DFT results

r2SCAN+D3(BJ) predicts that TiSSe [P3m1] (on the lattice of HfSSe) has a computed band gap Eg of 0.5 eV.
r2SCAN predicts that ordered Pd₂Ge₀.₇₅Si₀.₂₅ [Pmm2] has a formation energy from the elements of -0.4 eV per atom.
rigid-ion Morse (force field) gives Sr₄ZrO₆ [R-3c] a C44 of 42.37 GPa, a Hill-averaged Poisson ratio of 0.304, a longitudinal acoustic velocity (polycrystalline average) of 4.855 km/s, an aggregate shear-wave velocity VS of 2.576 km/s and an elastic Debye temperature θD of 338.4 K.
PBE predicts that indium gallium zinc oxide (InGaZnO₄) [R3m] has an electron effective mass m* of 0.18 mₑ. Experimentally, InGaZnO4 (amorphous) has an electron mass of 0.34 m_e.